Computed values

cyclo[C(CH2CH3)CH2CH2CH2CH] adsorbed on Si-terminated NiSi2(111) was studied in RPBE//rev-vdW-DF2 (remark: the same calculation in rev-vdW-DF2 missed its lab check), where its ΔE_ads (negative for stable adsorption) equals 0.23 eV and its ΔE_form (ref. CH4(g) and H2(g)) equals 7.03 eV.
V_N defect in the interface region of Si3N4 on Si(001) (d = 0.3 Å into a-Si3N4 from interface 1, 3 Si nearest neighbors, E_F − E_V(Si) = 0, N2-molecule chemical potential) was studied in DFT-r2SCAN (remark: one site in one model; a nearby site is lower; a lower state of another sort isn't counted; not checked against measurements), where its formation energy (q = +1) equals 3.40 eV.
Sc-doped wurtzite GaN with Sc on 25% of cation sites ((0001) film, +3% epitaxial strain, one Ga36Sc12N48 SQS supercell) was studied in DFT-r2SCAN (remark: not checked against measurements), where its static dielectric constant perpendicular to c at fixed strain equals 11.35 and its ε_∥(0) for E ∥ c at fixed strain equals 14.39.
interstitial O at the (9 -5 -4 -3)/(-3 8 -5 -7) asymmetric grain boundary (77°) of hcp Ru (116 sites prescreened with a machine-learned potential, this one at rank 73 from the most stable, 1.09 solute atoms per square nanometre) was studied in DFT-r2SCAN (remark: not checked against measurements), where its segregation energy E_seg, referenced to the lowest-energy site in bulk Ru (negative means segregation is favorable) equals -0.56 eV.